First-principles data

When rhombohedral NiZrO3 [R-3, No. 148] (+0.5% (10-10) biaxial strain) is calculated with PBEsol+DMFT, the maximum long-time d-shell magnetic moment in the paramagnetic phase is 1.884 μ_B and the maximum equal-time d-shell moment is 1.918 μ_B. When rhombohedral BiFeO3 [R-3c, No. 167] is calculated with PBEsol+DMFT, the maximum long-time d-shell magnetic moment in the paramagnetic phase is 4.668 μ_B and the maximum equal-time d-shell moment is 4.698 μ_B. When tetragonal MoGeP [P4/nmm, No. 129] is calculated with PBEsol+DMFT, the maximum long-time d-shell magnetic moment in the paramagnetic phase is 0.195 μ_B, the maximum equal-time d-shell moment is 1.761 μ_B and the QP mass enhancement is 1.136. When hexagonal NbAl3 [P63/mmc, No. 194] is calculated with PBEsol+DMFT, the maximum long-time d-shell magnetic moment in the paramagnetic phase is 0.152 μ_B, the maximum equal-time d-shell moment is 1.744 μ_B and the QP mass enhancement is 1.092.